a-In-Ga-O (cation ratio In:Ga = 1:5), O atom (bonded to 1 In and 2 Ga; 2.55 Å from the defect) at an O vacancy (charge +2; the missing O was bonded to 3 Ga; nearest metals Ga at 1.9 Å, Ga at 2.2 Å, Ga at 2.8 Å, Ga at 3.0 Å and Ga at 3.3 Å) by HSE06 on r2SCAN geometries (remark: such values missed their lab check; a learned potential made the glass; includes a lasting rearrangement of the glass) → quadrupole coupling C_Q of ¹⁷O 3.79 MHz
freestanding HfO$_2$ membrane with (010) faces and 2 cation layers, derived from the polar oIII polymorph (Pca2_1), polar axis c, with 2 H2O taken up on each face per 26 Å² cell by PBEsol on r2SCAN+rVV10 geometries (remark: not checked against measurements) → energy relative to the bulk monoclinic (P21/c) phase and free H2O at 0 K -88.3 meV per cation
hydroxylated hexagonal La$_2$O$_3$(0001) with a surface OH concentration of 10.0 × 10¹⁴ cm⁻², reaction O-Zr(C5H5)(NMe2)2* + H2O → O-Zr(C5H5)(NMe2)(OH)* + HNMe2 (co-reactant's ligand exchange; following O-H* + ZrCp(NMe2)3 → O-Zr(C5H5)(NMe2)2* + HNMe2; the grafted Zr is bonded to one O and one OH of the surface), 1.20 nm² cell by transition-state theory on rev-vdW-DF2//r2SCAN+rVV10 (remark: r2SCAN+rVV10 missed its lab check on barriers; the barrier may be largely the molecule's release from another site) → log10 of the rate constant of crossing the barrier in s⁻¹ (from the adsorbed state, 100 °C) 8.7, log10 of the rate constant of crossing the barrier in s⁻¹ (from the adsorbed state, 200 °C) 9.7, log10 of the rate constant of crossing the barrier in s⁻¹ (from the adsorbed state, 300 °C) 10.4, log10 of the rate constant of crossing the barrier in s⁻¹ (from the adsorbed state, 400 °C) 10.8
the reaction Ni(tmeda)Cl2* + AlCl2* → Ni(tmeda)Cl* + AlCl3* on Al-terminated Ni2Al3(10-11), tmeda: tetramethylethylenediamine by rev-vdW-DF2 (remark: this method missed its lab check) → activation barrier from the separately adsorbed reactants 0.24 eV
gas-phase ion-pair formation e⁻ + Mo(PMe3)2 → Mo(PMe3)⁻ (as loosely held pieces) + PMe3⁺ + e⁻ by PBE0-D3(BJ)//ωB97X-D3(BJ) (remark: not checked against measurements) → thermochemical threshold energy at 0 K 8.35 eV
tetragonal P42/nmc phase of Hf$_{0.5}$Zr$_{0.5}$O$_2$ with selenium on 1.56% of the anion sites, stress-free, one quasi-random Hf16Zr16O63Se cell by DFT-LDA (remark: not checked against measurements; the tetragonal cell is distorted, and is tetragonal only on average) → shortest edge of the pseudocubic cell 5.053 Å, middle edge of the pseudocubic cell 5.069 Å, longest edge of the pseudocubic cell 5.159 Å
OH-terminated amorphous SiO$_2$ (4.1 OH nm⁻²), etch step (*O)3Si(OH) + H2O(g) → (*O)2Si(OH)2 + *OH (H2O breaking the Si-O back bond, with a neighbouring group of the surface as the proton's relay), at the Si that starts bonded to O at 1.60, O at 1.63, O at 1.64 and O at 1.64 Å, whose 1.60 Å bond breaks, 1.45 nm² cell by r2SCAN+rVV10 (remark: one patch of a glass that a learned potential made; one site of one small amorphous model; the surface is metastable, as it has a lower form) → highest occupied level of the slab (before the step, relative to vacuum) -8.14 eV, lowest unoccupied level of the slab (before the step, relative to vacuum) -1.93 eV
a-In-Ga-O (cation ratio In:Ga = 3:1), O atom (neighbours In at 2.07 Å (which has 6 O), In at 2.09 Å (6 O), In at 2.19 Å (6 O)), defect-free, quenched sample 8, 1 eV broadening, energy scale calibrated to ZnO's measured peak by r2SCAN with half a core hole (remark: such values missed their lab check; a learned potential made the glass) → onset of the O K-edge absorption (where the cross-section reaches 0.25 Mb) 530.73 eV, centroid of the O K-edge absorption (over 528 to 548 eV) 538.43 eV, peak energy of the O K-edge absorption (1st of 4 peaks) 533.1 eV, peak energy of the O K-edge absorption (2nd of 4 peaks) 538.2 eV, peak energy of the O K-edge absorption (3rd of 4 peaks) 544.3 eV, peak energy of the O K-edge absorption (4th of 4 peaks) 546.0 eV
zinc-blende GaAs, complex formed by Si on the As site and an As-site vacancy ($\mathrm{Si_{As}}$–$\mathrm{V_{As}}$), net spin 0 μB at charge +2 and 1 μB at charge +1 by DD-r2SCAN (remark: one charge is never the lowest (negative U); such values missed their lab check) → relaxation energy (charge +2, from the geometry of charge +1) 0.54 eV, Huang Rhys factor (charge +2, from the geometry of charge +1) 41, effective phonon energy (charge +2, along the +2/+1 configuration coordinate) 13 meV, relaxation energy (charge +1, from the geometry of charge +2) 0.36 eV, Huang Rhys factor (charge +1, from the geometry of charge +2) 29, effective phonon energy (charge +1, along the +2/+1 configuration coordinate) 12 meV
ZnO with dual cation substitution by Na (4.17%) and Al (4.17%) in the layered-hexagonal (h-BN-type) phase, layers held planar, stress-free, one quasi-random Zn44Na2Al2O48 cell by HSE06 on r2SCAN+rVV10 geometries (remark: not checked against measurements) → highest filled level relative to the wurtzite phase's (aligned at the anions) -0.03 eV, lowest empty level relative to the wurtzite phase's (aligned at the anions) 0.05 eV
hydroxylated anatase TiO$_2$(001), with 4.7 terminal OH per nm², band of the O-H stretch of hydrogen-bonded OH bonded to Ti (the higher in wavenumber of 2 such; one mode per cell), 1.3 nm² cell by rev-vdW-DF2 (remark: the real surface's full reconstruction is left out) → mean length of the stretching bonds 1.011 Å
bare NiAl(110), ordered monolayer of the alkyne C6H10 (R-C≡CH → RCC* + ½ H2, R = butyl), 3.46 molecules per nm², 2 per cell by rev-vdW-DF2 (remark: this kind of calculation missed its lab check) → monolayer thickness (from the uncoated surface's top atom to the molecules', not counting H) 4.9 Å
non-crystalline Al$_2$O$_3$ layer over a non-crystalline InGaZnO$_4$ underlayer, O atom (bonded to 2 Al at 1.70 to 1.77 Å with an angle of 133°; 2.2 Å from the defect's centre; 2.2 Å into the amorphous Al2O3 from the interface) at an O vacancy (charge 0; 0.4 Å into the amorphous Al2O3 from the interface) in a stack by PBEsol ΔSCF on HSE06 geometries (remark: atoms' shifts narrowly missed their lab check; one small model of the interface; includes a wider rearrangement of the stack; not converged with the cell's size) → core-level O 1s binding-energy shift (relative to the mean line inside the amorphous Al2O3 without the defect) -0.92 eV, initial-state part of the O 1s shift (relative to the mean line inside the amorphous Al2O3 without the defect) -0.44 eV
SrO-terminated (001) surface of tetragonal SrTiO$_3$, bare before adsorbing 9.9 HF per nm², reaction HF(g) → HF(surface, split or whole), 1.21 nm² cell by HSE06//r2SCAN+rVV10 (remark: not checked against measurements; a rebuilt layer, which a real surface needn't reach) → mean reaction energy (from zero up to this coverage) -1.59 eV, mean reaction energy (from 7.4 per nm² up to this coverage) -1.20 eV
clean Pt(111) surface, band of the Pt-O stretch of O bonded to Mo and Pt (mixed with the skeletal bend at Mo bonded to Cl, two O and three Pt; one mode per cell) at the reacting site after the step MoO2Cl2 → MoO2Cl* + Cl*, 1.1 nm² cell by rev-vdW-DF2 (remark: not checked against measurements; the product may have lower forms) → infrared intensity (per cell, field normal to the surface) 6.7 km/mol
free-standing wurtzite (P6_3mc) AlN(0001) slab with 6 cation layers, 2×2 cell, with 3 × (OH⁻ added on the positive face and H⁺ added on the negative face) per 33 Å² cell by r2SCAN+rVV10 (remark: not checked against measurements; the bare film is only metastable) → energy change from the bare film (per pair of charges put on the faces, taking up H2O, negative if favorable) -5.610 eV